PET-MAD-S 1.6 (machine-learned potential) run on CdZn2Sb2P4 (space group P-42m), copper atom occupying a cadmium lattice site, on 1 of 4 sublattice sites finished: substitution energy = 0.76 eV